Computed values

Within r²SCAN, HfNb4C2N3 in R3m is found to have a density of states N(E) averaged over approximately EF ± 0.2 eV of 0.320 states/eV per atom.